| formula | space group | system | method | remark | result |
|---|---|---|---|---|---|
| OH- and H-passivated Ge(100)-2×1 (one of each per dimer, OH lining one side of the row and H the other) | - | Cl atom (no bond to the surface; accepting an H bond from O) of reacted Cl2 (split into Cl (on Ge) and Cl (with no bond to the surface)), θ = 0.78 nm⁻² | HSE06 ΔSCF on r2SCAN+rVV10 geometries | other products may be lower | core-level Cl 2p3/2 binding energy (from the vacuum level of the adsorbate-free surface, calibrated to one measured line) 201.74 eV |
| oxygen vacancy (V_O) close to the interface between amorphous HfO₂ and amorphous In₂O₃ | - | 3.7 Å inside amorphous In₂O₃ from interface 1, site with 3 bonds to In, EF set at EV of amorphous In₂O₃, exchange with O₂ molecules | HSE06 hybrid DFT | one site in one model; not checked against measurements | formation energy (charge +1) 1.29 eV; formation energy (charge 0) 2.97 eV |
| adsorbed cyclopentadiene on the Al-terminated (101̄1) facet of Ni₂Al₃ | - | - | rev-vdW-DF2 | this method missed its lab check | adsorption energy (negative if bound) -1.99 eV; formation energy (against CH4(g) and H2(g)) 4.01 eV |
| amorphous ternary oxide containing indium and zinc in a mole ratio of 1 to 2 | - | Zn atom (bonded to 4 O at 1.92 to 2.02 Å), defect-free, melt-quenched sample 7 | HSE06 on r2SCAN geometries | such values missed their lab check; a learned potential made the glass | quadrupole coupling C_Q of ⁶⁷Zn -14.7 MHz |
| (101) surface of α-cristobalite SiO₂ with 4.9 Q³ silanols per nm² | - | reaction O-SiH2(NEt2)* + N2H4 → O-SiH2(NHNH2)* + HNEt2 (co-reactant's ligand exchange; following O-H* + SiH2(NEt2)2 → O-SiH2(NEt2)* + HNEt2; the grafted Si is bonded to one O of the surface), A_cell = 1.63 nm² | r2SCAN+rVV10 | - | length of the new Si-N bond in the product 1.75 Å; length of the new H-O bond in the product 0.98 Å |
| amorphous ternary oxide containing indium and gallium in a mole ratio of 2 to 1 | - | O atom (neighbours Ga at 1.93 Å (which has 4 O), In at 2.10 Å (6 O), In at 2.17 Å (6 O), In at 2.34 Å (7 O)), defect-free, melt-quenched sample 4 | LAK ΔSCF on r2SCAN geometries | not checked against measurements; a learned potential made the glass | core-level O 1s binding-energy shift (relative to its element's mean in the defect-free film) 0.10 eV |
| Hf1 O4 Zr1 | Pc | (Al_Hf + F_O) complex, polar orthorhombic phase, Hf and Zr in alternate (001) planes, charge +1, spin 1/2, on the O site with 2 Hf and 1 Zr at a mean 2.11 Å, about C1 symmetry, nucleus: Al with 5 O at 1.84 to 1.96 Å, part of the defect, 1.96 Å from the atom with the most spin | r2SCAN on HSE06 geometries | a lower, rearranged state exists | net spin on the atom (in its Voronoi cell) -0.009 electrons |
| amorphous In-Ga-Zn oxide (In:Ga:Zn = 1:3:2) | - | O atom (bonded to 2 Ga and 1 Zn; 3.59 Å from the defect) at an O vacancy (charge 0; the missing O was bonded to 1 Ga and 3 Zn; nearest metals Zn at 1.2 Å, Ga at 1.4 Å, Zn at 3.0 Å, Zn at 3.2 Å and Ga at 3.2 Å) | r2SCAN meta-GGA | not checked against measurements; a learned potential made the glass; includes a lasting rearrangement of the glass; with the core hole its sign may differ | initial-state O 1s binding-energy shift (relative to its element's mean in the defect-free film) 0.15 eV; initial-state O 1s binding-energy shift (relative to the same atom without the defect) -0.06 eV |
| gas-phase abstraction TaH3Cp2 + NH2 → TaH2Cp2 + NH3 | - | - | ωB97X-D3(BJ) | - | activation entropy at 298 K and 1 bar (from separated reactants, doublet path) -125.8 J/(mol K); zero-point contribution to the activation enthalpy (from separated reactants, doublet path) 6.2 kJ/mol |
| gas-phase ligand exchange SnCl2 + SiH3N(CH3)2 → Sn(N(CH3)2)Cl + SiH3Cl | - | - | collision-limit rate theory on ωB97M-V//ωB97X-D3(BJ) | not checked against measurements; no saddle was found, and the real rate may be far lower | log10 of an upper bound on the rate constant in cm³ molecule⁻¹ s⁻¹ (100 °C, high-pressure limit) -15.0; log10 of an upper bound on the rate constant in cm³ molecule⁻¹ s⁻¹ (200 °C, high-pressure limit) -14.0; log10 of an upper bound on the rate constant in cm³ molecule⁻¹ s⁻¹ (300 °C, high-pressure limit) -13.3; log10 of an upper bound on the rate constant in cm³ molecule⁻¹ s⁻¹ (400 °C, high-pressure limit) -12.8 |
| 2H-MoSe₂ (space group P63/mmc) with Os replacing 4.17% of the Mo atoms (6.7×10²⁰ cm⁻³) | - | bulk layered crystal, periodic neutral dopants, undoped r2SCAN+rVV10 lattice, site symmetry mm2, no SOC | HSE06 on r2SCAN+rVV10 geometries | not checked against measurements; another form is close in energy, and other methods may prefer it | calculated mean energy of the impurity band in the gap (above the valence band edge) 0.40 eV; calculated bottom of the impurity band in the gap (above the valence band edge) 0.28 eV; calculated top of the impurity band in the gap (above the valence band edge) 0.47 eV; filling of the impurity band in the gap 100 %; share on Os of the impurity band in the gap 19 %; share on Os's neighbors of the impurity band in the gap 11 % |
| rutile TiO₂ | - | (Mg_Ti + V_O) complex, charge +1, spin 1/2, about C1 symmetry, nucleus: O with 3 Ti at 1.93 to 2.14 Å, 2.58 Å from the atom with the most spin | HSE06 hybrid DFT | this charge is never the stable one | net p spin on the atom (in its PAW sphere) 0.052 electrons |
| monoclinic HfO₂ | - | (S_O + Ta_Hf) complex, charge 0, spin 1/2, on the O site with 3 Hf at a mean 2.08 Å, about C1 symmetry, nucleus: O with 1 Ta at 2.11 Å and 3 Hf at 2.14 to 2.25 Å, 2.11 Å from the atom with the most spin | HSE06 hybrid DFT | - | isotropic ¹⁷O hyperfine coupling a -0.98 MHz; axial ¹⁷O hyperfine coupling b (A∥ = a + 2b) -6.64 MHz; net spin on the atom (in its Voronoi cell) 0.057 electrons; net p spin on the atom (in its PAW sphere) 0.019 electrons |
| reaction Co(Me-amd)2* → Co(Me-amd)* + Me-amd* on Si-terminated CoSi2(111) precovered with 2.0 Me-amd per nm² | - | 1.49 nm² cell, Me-amd: N,N'-dimethylacetamidinate | r2SCAN+rVV10//rev-vdW-DF2 | the same calculation in rev-vdW-DF2 missed its lab check on clean surfaces' barriers; the layer rearranges into a higher form than its reference, and a lower one may exist; no saddle was found on the path; may be bound too weakly, as this method favours another spin; the top lies below the separated reactants or products | energy of the proposed path's top above the adsorbed reactant -0.03 eV; energy of the proposed path's top relative to the gas-phase reactant -2.17 eV |
| borosilicate glass with an atomic ratio B:Si = 4:15 (modeled as Si₃₀B₈O₇₂) | - | reaction Si-O + NH3 → Si-NH2 + H-O of one molecule with one Si-O bond, attack at the Si of one SiO4 unit, 1.61 Å bond taken as typical, leaving O shared by 2 Si with a bridging angle of 144° | r2SCAN+rVV10 | the glass is a bond-switching model | calculated gap of the cell at Γ (before the molecule comes) 6.21 eV; calculated gap of the cell at Γ (with the molecule beside it, before it reacts) 4.93 eV; calculated gap of the cell at Γ (at the transition state) 5.59 eV; calculated gap of the cell at Γ (in the product) 5.06 eV |
| F⁻-induced Ge–O bond scission in the GeO₂ model cluster Ge(OH)₃-OGe(OH)₃ in water | - | 1 explicit waters beyond the reactants, c(etchant) = 1 mol/L, associative | ωB97M-V/C-PCM//B3LYP-D4 | this method missed its lab check; with so few waters the separated reactants lie too high, so the etchant seems too reactive | Gibbs energy of the reactant complex relative to the separated reactants (25 °C) -41.0 kJ/mol; Gibbs energy of the first transition state relative to the separated reactants (Ge-F forms, 25 °C) -34.5 kJ/mol; Gibbs energy of the intermediate relative to the separated reactants (adduct, 25 °C) -58.9 kJ/mol; Gibbs energy of the second transition state relative to the separated reactants (Ge-O breaks, 25 °C) 3.7 kJ/mol; Gibbs energy of the product complex relative to the separated reactants (25 °C) -47.2 kJ/mol |
| gas-phase protolysis Co(EtCp)2 + HCl → Co(EtCp)Cl + EtCpH | - | EtCpH: 1-ethylcyclopentadiene | r2SCAN-D4//ωB97X-D3(BJ) | the same calculation in ωB97M-V missed its lab check on activation energies; DFT didn't confirm the whole path | transition-state enthalpy at 298 K (relative to the separated reactants, doublet path, step 2 of 2) 47.4 kJ/mol |
| Al1 Ga3 P4 | P4̄3m | point defect Pd_Al, ordered phase of the alloy | DD-RSH-CAM | less sure for a partly filled d or f shell; a charge may not be stable | transition level above valence band (-2/-3) 2.27 eV; transition level below conduction band (-2/-3) 0.10 eV |
| amorphous ternary oxide containing indium and gallium in a mole ratio of 1 to 1 | - | In atom (bonded to 5 O; 3.27 Å from the defect) at an O vacancy holding two H (charge 0; as two H on metals; the missing O was bonded to 2 In and 2 Ga; nearest metals Ga at 2.2 Å, Ga at 2.2 Å, In at 2.3 Å, In at 2.8 Å and In at 3.4 Å) | r2SCAN meta-GGA | such values missed their lab check, which had only other elements; a learned potential made the glass | quadrupole coupling C_Q of ¹¹⁵In -80 MHz; field-gradient asymmetry η 0.78 |
| rutile SnO₂ | - | (Ta_Sn + Zn_Sn) complex, charge +1, spin 1, about C1 symmetry, nucleus: Sn with 6 O at 2.01 to 2.15 Å, 2.15 Å from the atom with the most spin, mean of 2 alike | PBEsol on HSE06 geometries | not a gapped ground state in this method | net spin on the atom (in its Voronoi cell) -0.006 electrons |
| monoclinic Ga₂O₃ | - | point defect S_O, O site with 3 Ga ligands, mean bond length 1.91 Å, net spin moment 0 μB when the charge is +2 and 1 μB when it is +1 | DD-r2SCAN | one charge is never the lowest (negative U) | mass-weighted displacement ΔQ between the charge states (+2/+1) 5.82 amu^½ Å; largest displacement of an atom between the charge states (+2/+1) 0.81 Å |
| reactant complex of the gas-phase oxidative addition Ru(acac)2(CO) + N2H4 → Ru(acac)2(NH2)2(CO) | - | singlet; acac: acetylacetonate | ωB97M-V//ωB97X-D3(BJ) | not checked against measurements | enthalpy at 298 K relative to the separated reactants -145.1 kJ/mol |
| 4H-SiC | P63mc | Ge on Si's site next to O on C's site, 4H polytype, charge +1, spin 1/2, on the hexagonal site of C and the quasi-cubic site of Si, about Cs symmetry, nucleus: Si with 4 C at 1.87 to 1.89 Å, 3.09 Å from the atom with the most spin, mean of 2 alike | DD-PBE0 on HSE06 geometries | - | net spin on the atom (in its Voronoi cell) 0.008 electrons |
| reaction Rh(acac)(cod)* → Rh(acac)* + cod* on Rh(111) precovered with 10.2 H per nm² | - | 1.57 nm² cell, acac: acetylacetonate, cod: 1,5-cyclooctadiene | rev-vdW-DF2 | this method missed its lab check on clean surfaces' barriers; the clean surface's value is doubtful; only an estimate, as no saddle converged | energy of the transition state less that on the clean surface, both relative to the gas 0.68 eV |